| Crystal | Symmetry | Functional | Bulk modulus [GPa] |
|---|---|---|---|
| Rb₂Zn₅Sb₄ | Cmcm, No. 63 | r²SCAN+rVV10 | 40 |
| Ru₂SeS₃ | R-3, No. 148 | r²SCAN+rVV10 | 178 |
| CuSbSe | Pmn2₁, No. 31 | r²SCAN | 73 |
| Pb3CdSe4 | Pm-3m | r²SCAN+rVV10 | 57 |
| Ti₅O₂ | C2/m, No. 12 | r²SCAN | 179 |
| ZnScGaO4 | P2/m | r²SCAN | 176 |
| Co₃Te₈ | R-3, No. 148 | r²SCAN+rVV10 | 62 |
| Sc₂PdAl | Fm-3m, No. 225 | r²SCAN | 99 |